[MACE-MPA-0+D3(BJ) (machine-learned potential)] K2SrH2Br2 (space group P4/mmm): formation energy per atom = -1.28 eV atom⁻¹
[r2SCAN meta-GGA] rhombohedral ordered Sc₀.₅In₀.₅N (space group #166), under biaxial strain of +2% in the (0001) plane: calculated E_gap = 2.22 eV
[DFT (PBEsol)] Sn3GeO8 (space group P2) (remark: doubtful): directionally averaged hole effective mass (harmonic mean) = 2.436 m0
[DFT (PBEsol)] B20 MnSi, +1% biaxial strain parallel to (001), zero out-of-plane strain: density of states within about 0.2 eV of the Fermi energy = 0.662 states/eV per atom, spin polarization near the Fermi level = -43.62 %, maximum atom-resolved spin moment = 0.958 μ_B, E_strained − E_unstrained = 3.446 meV/atom, average in-plane stress (tensile positive) = 5.077 GPa; vs measured: unstrained MnSi (B20, P213): ordered moment = 0.4 μB (for Mn, approximate, helical ordered state)